At the transition-state theory on optB88-vdW//r2SCAN+rVV10 level, bis(ethylcyclopentadienyl)ruthenium adsorbed on a full inhibitor layer of 1,2-ethanedithiol (bound by ethanedithiol → C2H5S2* + ½ H2; 6.1 per nm²), less one molecule per cell, on bare Cu(111) (1.48 nm² cell, gas at 10 Pa) (remark: not checked against measurements; the reference layer relaxed to a lower form; with estimated vibrations) shows a log₁₀ of the equilibrium fractional surface coverage of the undissociated molecule at 250 °C, reactions excluded of -5.1. At the transition-state theory on r2SCAN+rVV10 level, the reaction MoF6 → MoF5* + F* at a full inhibitor layer of butanal (bound by butanal → C4H7O* + ½ H2; 5.9 per nm²), less one molecule per cell, on bare Mo(110) (1.54 nm² cell, gas at 10 Pa) (remark: not checked against measurements; from a constrained structure, not a true saddle; other bonds change too; the adsorbed precursor is ionized, so this holds only at about one per cell; the inhibitors move aside, over an unknown barrier; the top may be a constrained point on the way into the layer; with estimated vibrations) shows a log₁₀ of the Arrhenius prefactor for the surface reaction starting from the adsorbed state, in s⁻¹, at 400 °C of 12.2 and a common logarithm of the forward reaction rate coefficient (per second, from the adsorbed state) at 400 °C of 8.5. At the ωB97M-V//r2SCAN+rVV10 level, the reaction O-H* + InMe3 → O-InMe2* + CH4 (InMe3 = trimethylindium) at a full inhibitor layer of butanethiol (bound by BuSH + OH* → C4H9S* + H2O; 3.3 per nm²) on a-HfO₂ (6.7 OH/nm²) (lateral cell area: 1.19 nm²) (remark: not checked against measurements; one patch of a glass that a learned potential made) shows an energy of the transition state with respect to the separated reactants of -0.08 eV, an activation barrier from the adsorbed state of 0.87 eV, an inhibitor-induced shift in transition-state energy (inhibited minus uninhibited surface, each at its best site) of 0.51 eV, a reaction energy to the adsorbed products, relative to the separated reactants of -2.21 eV and a reaction energy between isolated reactants and isolated products of -2.05 eV. According to RPBE//r2SCAN+rVV10, the reaction C2H3O2* + H2 → AcOH + H* at a full inhibitor layer of acetic acid (bound by AcOH → C2H3O2* + ½ H2; 5.6 per nm²) on bare TiN(100) (1.78 nm² cell) (remark: r2SCAN+rVV10 missed its lab check on layers' densities and losses) has a reaction energy to the adsorbed products, relative to the separated reactants of 1.29 eV, a reaction energy between isolated reactants and isolated products of 1.86 eV and an energy required to desorb the gaseous product of 0.57 eV. At the transition-state theory on r2SCAN+rVV10 level, tetrakis(dimethylamido)hafnium adsorbed on a full inhibitor layer of FC6H4NH2 (bound by FC6H4NH2 → C6H5NF* + ½ H2; 2.7 per nm²), less one molecule per cell, on pristine W(110) (at a gas pressure of 10 Pa, in a 1.48 nm² simulation cell) (remark: not checked against measurements; with estimated vibrations) shows a log₁₀ of the equilibrium fractional surface coverage of the undissociated molecule at 250 °C, reactions excluded of -7.6. According to transition-state theory on rev-vdW-DF2//r2SCAN+rVV10, H2 adsorbed on Si(100)-(2×1), with one H on each dimer atom, carrying the product of Si-H* + Ru(dmpd)2 → Si-Ru(dmpd)* + Hdmpd (with further changes of bonds) (at a gas pressure of 10 Pa, in a 1.18 nm² simulation cell) (remark: not checked against measurements; includes a rearrangement of the surface; the precursor's own reaction is doubtful) has a log₁₀ of the equilibrium fractional surface coverage of the undissociated molecule at 250 °C, reactions excluded of -10.6. According to transition-state theory on rev-vdW-DF2//r2SCAN+rVV10, bis(hexafluoroacetylacetonato)copper adsorbed on a full inhibitor layer of (dimethylamino)trimethylsilane (bound by SiMe3(NMe2) → SiC5H14N* + ½ H2; 1.9 per nm²) on pristine Ru(0001) (lateral cell area: 1.57 nm²) (remark: not checked against measurements; the adsorbed precursor is ionized, so this holds only at about one per cell; with estimated vibrations) has an Arrhenius activation energy of molecular desorption at 250 °C of 1.10 eV, a log10 of the rate coefficient for molecular desorption in s⁻¹ at 150 °C of 5.7, a log10 of the rate coefficient for molecular desorption in s⁻¹ at 250 °C of 8.2 and a log10 of the rate coefficient for molecular desorption in s⁻¹ at 350 °C of 9.9. According to transition-state theory on rev-vdW-DF2//r2SCAN+rVV10, the reaction F* + Hf(MeCp)2Me(OMe) → OMe* + Hf(MeCp)2MeF (Hf(MeCp)2Me(OMe) = methoxo(methyl)bis(methylcyclopentadienyl)hafnium) on fluorine-functionalized amorphous SiO₂ at a coverage of 4.1 F/nm² (at a gas pressure of 10 Pa, in a 1.45 nm² simulation cell) (remark: this method missed its lab check on sticking probabilities; a higher saddle may lie on the way; an unconfirmed saddle; from a constrained structure, not a true saddle; one patch of a glass that a learned potential made; the slab has a lower form) has a log10 of the rate constant of the reverse reaction in s⁻¹ at 250 °C of 2.7 and a log10 of the probability of reaction per gas-surface collision at 250 °C of -9.8. According to transition-state theory on optB88-vdW//r2SCAN+rVV10, the reaction HfCl4 → HfCl3* + Cl* at a full inhibitor layer of 3-hexyne (bound by hexyne → C6H9* + ½ H2; 3.4 per nm²), less one molecule per cell, on bare Co(0001) (1.47 nm² cell, gas at 10 Pa) (remark: not checked against measurements; from a constrained structure, not a true saddle; the top may be a constrained point on the way into the layer; with estimated vibrations) has an Arrhenius activation energy of the reaction from the adsorbed state at 250 °C of 0.18 eV, a common logarithm of the forward reaction rate coefficient (per second, from the adsorbed state) at 250 °C of 10.7 and a log10 of the rate constant of the reverse reaction in s⁻¹ at 250 °C of 11.1. At the transition-state theory on r2SCAN+rVV10 level, the reaction [C6H7N]* + MoCl5 → [C6H7N]·MoCl5 at a full inhibitor layer of aniline (bound by aniline → aniline*; 0.9 per nm²) on amorphous Al2O3 with 7.2 F per nm² (1.11 nm² cell, gas at 10 Pa) (remark: not checked against measurements; one patch of a glass that a learned potential made; the slab has a lower form; with estimated vibrations) shows a log₁₀ of the Arrhenius prefactor for the surface reaction starting from the adsorbed state, in s⁻¹, at 400 °C of 13.2 and a common logarithm of the forward reaction rate coefficient (per second, from the adsorbed state) at 400 °C of 3.6. According to transition-state theory on r2SCAN+rVV10, the reaction Hf(NMe2)4 → C8H23HfN4* + H* (by C-H scission; Hf(NMe2)4 = tetrakis(dimethylamido)hafnium) at a full inhibitor layer of 3-hexyne (bound by hexyne → C6H9* + H*; 2.6 per nm²) on bare C54 TiSi₂(001) surface (at a gas pressure of 10 Pa, in a 1.57 nm² simulation cell) (remark: not checked against measurements; a product has no bond to the surface, and might desorb; assumes that the H is carried off; the slab has a lower form; with estimated vibrations) has a log10 of the site-normalised net rate (s⁻¹) at 150 °C, parallel reactions not considered of -19.4, a log10 of the site-normalised net rate (s⁻¹) at 250 °C, parallel reactions not considered of -17.1 and a log10 of the site-normalised net rate (s⁻¹) at 350 °C, parallel reactions not considered of -15.5. According to optB88-vdW//r2SCAN+rVV10, the reaction Cl* + SiH3Cl → H* + SiH2Cl2 on Si0.5Ge0.5(100)-(2×1), with one Cl on each dimer atom (1.22 nm² cell) (remark: r2SCAN+rVV10 missed its lab check on barriers; one random arrangement of the alloy) has an activation barrier from the adsorbed state of 1.37 eV and an energy of the transition state with respect to the separated reactants of 1.10 eV.